When Nb on the Zr site complexed with Ga on the Zr site in monoclinic zirconia (charge +1, spin 1/2, about C1 symmetry, nucleus: Zr with 7 O at 2.04 to 2.31 Å, 2.31 Å from the atom with the most spin) is calculated with HSE06 (remark: a lower, rearranged state exists; the isotropic part is numerically unsure by about 3 MHz; the isotropic part lacks core polarization), the isotropic hyperfine parameter a for zirconium-91 is 9.19 MHz.